Calculations on K_B in zincblende BAs with r²SCAN yield a r_min(K–As), charge state q = 0 of 2.43 Å, a K off-site displacement, q = 0 of 1.01 Å, a r_min(K–As), charge state q = -1 of 2.50 Å, a K off-site displacement, q = -1 of 1.01 Å, a r_min(K–As), charge state q = -2 of 2.56 Å and a K off-site displacement, q = -2 of 0.99 Å.